[PBEsol+D3(BJ)] CsLi₂H₆N₃ (space group Cmcm, no. 63), P-on-N substitution (P_N) (5-fold site), 1 out of 12 (remark: doubtful: it includes the strain energy of another functional's geometry): substitution energy = 1.23 eV
[DFT (PBEsol)] ScIrCoSn (space group F-43m): volume = 15.6 Å³ per atom
[DFT (LDA)] Sc₂RuCo (space group Fm3̄m, no. 225): density of states within about 0.4 eV of the Fermi level = 0.863 states/eV per atom
[rSCAN] (112̄0) SrHgO₂ surface (space group R3̄m, no. 166), thickness t = 11.5 Å: ionization potential = 4.65 eV
[optB88-vdW] (100) Ba₂Y₂Ge₂O surface (space group I4/mmm, no. 139), thickness t = 11.6 Å: work function = 2.07 eV
[r²SCAN+rVV10] Mn2CoGa (space group F-43m): density of states within about 0.4 eV of the Fermi level = 0.421 states/eV per atom, spin polarisation near the Fermi level = 5.20 %, largest spin moment on one atom = 3.579 μB
[TASK] K₃ErV₂O₈ (space group P3̄m1, no. 164): largest spin moment on one atom = 2.871 μB
[DFT (PBEsol)] SrMg₆In₆ (space group C2/m, no. 12), neutral In-on-Mg antisite defect (In_Mg) (site 2 of 2), 26-atom simulation cell: density of states within about 0.4 eV of the Fermi level = 0.383 states/eV per atom
[GW (G0W0 from r²SCAN)] ordered Rb₀.₅Li₀.₅Cl (space group Cmcm, no. 63), neutral Li vacancy defect (Vac_Li), 48-atom simulation cell: computed widest gap near the Fermi level = 4.290 eV, computed gap between filled and empty levels = 3.596 eV
[DFT (LDA)] ordered MgZr₀.₅Ti₀.₅O₃ (space group P4mm, no. 99), Ta-on-Ti substitution (Ta_Ti), 1 out of 4 (remark: doubtful): net spin moment of the cell = 0.111 μB, largest spin moment on one atom = 0.033 μB
[hybrid DFT (HSE06)] ZrBrCl, neutral Cl-on-Br antisite defect (Cl_Br) in a sheet, 36-atom simulation cell (remark: doubtful): electron affinity = 2.83 eV
[DFT (r2SCAN)] Al₄Ta₂C₅ (space group C2/m, no. 12), neutral C vacancy defect (Vac_C) (next to 4 Al), 33-atom simulation cell: density of states within about 0.4 eV of the Fermi level = 0.124 states/eV per atom
[DFT (r2SCAN)] Ti₅Ge₃ (space group P6₃/mcm, no. 193), Cu-on-Ge substitution (Cu_Ge), 1 out of 12: lattice constant a = 7.532 Å, lattice constant c = 5.202 Å, mean distance from the doped site to its 11 nearest neighbours = 2.733 Å, change in volume per atom = -0.356 %
[HSE06+D3(BJ)] Sb₂Se (space group P3̄m1, no. 164): computed gap between filled and empty levels = 0.000 eV
[HISS+SOC] SnTeS₄, neutral Te-on-S antisite defect (Te_S) (next to 1 Sn and 2 Te) in a sheet, 36-atom simulation cell (remark: doubtful): ionization potential = 6.54 eV
[r²SCAN+D3(BJ)-ATM] CaRu₂O₆ (space group P3̄1m, no. 162), neutral Ca-on-Ru antisite defect (Ca_Ru), 27-atom simulation cell: net spin moment of the cell = 0.000 μB, largest spin moment on one atom = 1.581 μB
[DFT (LDA)] Ag2CuSnSe4 (space group I-4), Au substituting for Cu, 1 in 4 (remark: doubtful: it includes the strain energy of another functional's geometry): substitution energy = 0.69 eV
[SCAN+rVV10] ordered Hf₀.₅Zr₀.₅O (space group P321, no. 150): density of states within about 0.4 eV of the Fermi level = 0.042 states/eV per atom, energy of mixing from ZrO and HfO in the P-62m structure = 5.020 meV/atom
[hybrid DFT (HSE06)] La₃Mo₂WN₆ (space group C2/m, no. 12): formation energy = -1.02 eV per atom
[DFT (PBEsol)] (010) Ta₂NbAsP₂ surface (space group Amm2, no. 38), thickness t = 14.9 Å: work function = 4.20 eV
[PET-MAD-S 1.6 (machine-learned potential)] Y₄O (space group Pm3̄m, no. 221), neutral Y vacancy defect (Vac_Y) (14-fold site), 35-site supercell, μ_Y at the Y-rich limit: formation energy = 2.05 eV
[r²SCAN+D4] As2Te2S (space group C2/m) (remark: doubtful: the gap is so narrow that the bands may be inverted): hole mass (harmonic mean over directions) = 0.120 m_e
[TM] Mg3Y4Ru2 (space group P2/m), neutral Ru-on-Mg antisite (10-fold site), 36-atom cell, from the pure elements (remark: doubtful: it includes the strain energy of another functional's geometry): formation energy = 0.59 eV
[DFT (PBEsol)] (100) ordered Cd₀.₅Zn₀.₅Se surface (space group Pmn2₁, no. 31), thickness t = 6.2 Å: ionization potential = 5.86 eV